Calculated properties

wurtzite AlN doped with Si (6.25% of cation sites), charge-compensated by cation vacancies (2.08% of cation sites), (0001) thin film, in-plane biaxial strain -3%, one Al44Si3N48 quasirandom supercell, homogeneous ferroelectric switching along the path through the planar h-BN-like configuration by r²SCAN+rVV10 -> anion switching displacement relative to the cations (mean) 1.279 Å, path-averaged dynamical charge of the anion -2.91 e